Computed values

Crystal, System, Method, Remark, Result
the sublimation 1/2 Mg2(C9H20NSi)4(s) → MgC18H40N2Si2(g) (C9H20NSi has SMILES C[Si](C)(C)[N-]C1CCCCC1), "molecular crystal, space group P-1, 1 formula unit per primitive cell", rev-vdW-DF2, "this method missed its lab check on differences between like compounds; probably too high, as the crystal has no thermal expansion or disorder; a very soft mode may overstate the entropy and pressure", entropy change on sublimation at 298 K and 1 bar 320 J/(mol K)
"aminated m-HfO₂(001) surface, with 3.8 nm⁻² bridging NH₂ and 3.8 nm⁻² bridging OH", "recoil ejection of Hf from the surface, kick along the outward normal to the Hf atom, which has 5 Hf-O and 1 Hf-N bonds to the surface and lies 2.15 Å below the highest atom, 1.06 nm² cell at 0 K, one trajectory after a recoil of 12.29 eV, the departing fragment being the kicked atoms with any ligands that hung on them, less any that have broken away", r2SCAN molecular dynamics, "may be off, as the trajectory didn't conserve energy well", peak force opposing the fragment's departure 6.86 eV/Å; rise of the departing fragment at the peak restoring force 0.47 angstrom
HfO₂ on InGaZn₄O₇ (both amorphous), Zn atom (bonded to 3 O at 1.94 to 2.10 Å and 1 Zn at 2.61 Å; 1.7 Å from the defect's centre; 2.6 Å into the amorphous InGaZn4O7 from the interface) at an O vacancy (charge 0; 2.7 Å into the amorphous InGaZn4O7 from the interface) in a stack, PBEsol ΔSCF on HSE06 geometries, atoms' shifts narrowly missed their lab check; one small model of the interface, Zn 2p core-level shift relative to the same atom in the defect-free structure 0.13 eV; Zn 2p initial-state shift referenced to the same atom without the defect 0.65 eV; final-state term of ΔE_B(Zn 2p) relative to the same atom in the defect-free model -0.52 eV
Cl* on Al-terminated D023-ZrAl₃(110), in-plane cell area 1.47 nm², rev-vdW-DF2, "not checked against measurements; the surface itself rearranges; at best metastable in rev-vdW-DF2; may be far too high, as forms that rebuild the surface were set aside", mean energy of formation per adsorbate from Cl₂(g) at 11.6 per nm² -2.04 eV
"silicon nitride wet-etch step in which water, aided by H₃PO₄, cleaves the Si-N bond of the model cluster Si(NH₂)(OH)₂-NHSiH₃ in aqueous solution", "1 M etchant, 3 more waters treated explicitly, associative channel", ωB97M-V/C-PCM//B3LYP-D4, this method missed its lab check; another of the molecules may react from a side branch more easily; ωB97M-V's Si-N barriers are far below those from measured etch rates, "effective activation Gibbs energy at 25 °C (maximum rise above the lowest preceding minimum, reactants included) 29.7 kJ mol⁻¹; log10 of the pseudo-first-order Eyring rate constant per bond in s⁻¹ at 25 °C and 1 mol/L etchant 7.6"
the reaction Si2H6* → 2 SiH3* on Si-terminated tetragonal MoSi2(112) precovered with 3.6 (Cp) per nm², 1.65 nm² cell, harmonic transition-state theory on rev-vdW-DF2, "this method missed its lab check on clean surfaces' barriers; the layer rearranges into a higher form than its reference, and a lower one may exist; the barrier may be too high, as the path starts above the reactants' lowest state; the search may have missed a lower arrangement of the layer", "common logarithm of the rate constant of the back reaction in s⁻¹ per site, at 300 °C and unit coverages -2.2"
amorphous-phase Ga₂O₃, "reaction Ga-O + H2 → Ga-H + H-O of one molecule with one Ga-O bond, at one 1.78 Å bond picked for a low transition state and for a low product, with the attacked Ga bonded to 4 O, and the leaving O to 2 Ga at an angle of 140° to the bond, in the product", r2SCAN+rVV10, a learned potential made the glass; other bonds change too; reducing the cations instead may be far more favourable; the attacked bond doesn't fully break, q_Bader(attacked Ga) 1.73 e; Bader charge q(O) of the leaving atom -1.30 e; QTAIM charge of the molecule's attacking H atom -0.36 e; Bader charge q(H) of the transferred atom 0.63 e
Si₃Ge (space group P-4m2) with 12.5% of the Ge atoms replaced by Tl (1.5×10²¹ cm⁻³), "ordered alloy phase, periodic dopants in the neutral charge state, undoped r2SCAN lattice vectors, spin-orbit effects omitted", TASK on r2SCAN geometries, not checked against measurements, hole Fermi energy measured down from the top of the valence band 0.442 eV; Fermi level position below the conduction band minimum 0.879 eV
reaction Ti(CH3CH(CH2)O)(CH3CH(CH3)O)* → Ti(CH3CH(CH3)O)* + CH3CH(CH2)O* on Si/Ti-terminated Ti5Si3(0001), -, harmonic transition-state theory on rev-vdW-DF2, this method missed its lab check on barriers; the program warned about an electronic state, "log10(k_f/s⁻¹) at 200 °C -3.7; log10(k_f/s⁻¹) at 300 °C -0.7; log10(k_f/s⁻¹) at 400 °C 1.4; common logarithm of the rate constant of the back reaction in s⁻¹ per site, at 300 °C and unit coverages 3.2"
"hydroxylated wurtzite ZnO(0001), with 5.6 bridging OH per nm²", "reaction O-H* + O-ZnCl* → (O)2Zn* + HCl (later ligand exchange; following O-H* + ZnCl2 → O-ZnCl* + HCl; the grafted Zn is bonded to one O and one OH of the surface), 1.08 nm² cell", r2SCAN+rVV10, the polar slab has an unscreened field, "post-step minus pre-step surface dipole moment per cell (outward positive, any released gas excluded) -0.11 e Å"
aqueous [Co(C₂O₄)(H₂O)₄]⁺/[Co(C₂O₄)(H₂O)₄] redox couple, "ligand, in any protonation state: oxalate", ωB97M-V/SMD//B3LYP-D4 with no outer waters and a literature proton hydration energy, this method missed its lab check; the method's mean absolute error on like measurements is 0.49 V, E⁰ vs. standard hydrogen electrode 1.99 V
Zn-on-Si substitutional defect near the amorphous SiO₂/amorphous InGaZnO₄ heterointerface, "d = 1.0 Å from interface 1 into a-SiO₂, local coordination 4 × O", DFT-HSE06, one site in one model; this method missed its lab check, "A_iso(17O) of the atom with the highest spin population, q = 0 -24.6 MHz"